Computed values

Co3Sn5Ge (C2/m) was studied in r²SCAN, where its C46 equals 19.8 GPa.
Within r²SCAN, ZrNi2 (Cmcm) is found to have a C11 of 238 GPa, a C12 of 154 GPa, a C13 of 135 GPa, a C22 of 237 GPa, a C23 of 124 GPa and a C33 of 277 GPa.
Within r²SCAN, YCuSi (P63/mmc) is found to have a C11 of 218 GPa, a C12 of 53.7 GPa, a C13 of 71.7 GPa, a C33 of 115 GPa and a C44 of 62.4 GPa.
Within r²SCAN, Ca2Au4AlSi3 (P-4m2) is found to have a C11 of 157 GPa, a C12 of 55.6 GPa, a C13 of 86.3 GPa, a C33 of 157 GPa, a C44 of 42.3 GPa and a C66 of 31.8 GPa.